First-principles data

Task: estimate the mBJ result for MgGa2GeN4 (Amm2).
Answer: 50th-percentile optical transition energy 8.661 eV

Task: estimate the r²SCAN+rVV10 result for Mn substituting for Fe in FeNi5P (P4/mmm) (1 in 4).
Answer: density of states within about 0.4 eV of the Fermi energy 0.488 states/eV per atom, spin polarization P close to the Fermi level -17.70 %, cell spin magnetic moment 19.88 μB and maximum local spin moment 3.872 μB

Q: What does HSE12s give for the (10-11) surface of HfNiSi (R-3m) (3.5 Å film)?
A: The WF is 3.56 eV.

Task: estimate the SevenNet-l3i5 (machine-learned potential) result for Ni$_{2}$La$_{3}$Ge$_{2}$ (Immm).
Answer: B$_{0}$ 58 GPa

Task: estimate the BLYP result for Pt$_{Cu}$ in HgCuAgGeS$_{4}$ (I$\bar{4}$) (1-in-4 replacement).
Answer: calculated energy of the lowest unoccupied state relative to the highest occupied state 0.000 eV

Q: What does PBEsol give for the GaCoTi$_{2}$(110) surface (P4/mmm) (7.8 Å thick film)?
A: The density of states within about 0.2 eV of the Fermi energy is 1.042 states/eV per atom.

Task: estimate the HSE06 result for Sb$_{Hf}$[0] (3-fold site) in Hf$_{3}$C$_{2}$Sb (P6$_{3}$/mmc) (cell size N$_{atoms}$ = 48).
Answer: density of states within about 0.4 eV of the Fermi energy 0.267 states/eV per atom

Q: What does HSE06 give for the Pt$_{5}$Cr(010) surface (Cmmm) (5.8 Å thick film)?
A: The density of states within about 0.2 eV of the Fermi energy is 0.543 states/eV per atom, the spin polarization P close to the Fermi level is 26.75 % and the maximum local spin moment is 3.325 μB.

Task: estimate the r²SCAN+D3(BJ)-ATM result for Cu$_{Mo}$ in MoMgN$_{2}$ (P6$_{3}$/mmc) (1-in-8 replacement) (remark: doubtful: the moment doesn't fit the electron count, so bands are partly filled on this k-mesh).
Answer: cell spin magnetic moment 2.125 μB and maximum local spin moment 0.376 μB

Task: estimate the PBEsol result for the FeHf$_{4}$Si(110) surface (P4/mcc) (9.0 Å thick film).
Answer: WF 3.29 eV

Task: estimate the PET-OMat-S (machine-learned potential) result for the SnPtU(10$\bar{1}$0) surface (P$\bar{6}$2m) (6.3 Å thick film).
Answer: γ$_{surf}$ 1.09 J/m^2

Task: estimate the GFN1-xTB (tight binding) result for Ga$_{2}$Al$_{3}$InPAs$_{5}$ (Cm).
Answer: B$_{0}$ 64 GPa